1. Al2Se2Te (R3m): rev-vdW-DF2 (remark: doubtful: it includes the strain energy of another functional's geometry) E_f -0.63 eV atom⁻¹
2. YSc6GaN8 (No. 25): MACE-MPA-0 (machine-learned potential) E_f -1.64 eV atom⁻¹
3. NaLaHf2O6 (No. 225): r²SCAN E_f -3.52 eV atom⁻¹
4. Sc8YInN10 (P-1): GGA-PBEsol (remark: doubtful: it includes the strain energy of another functional's geometry) E_f -1.82 eV atom⁻¹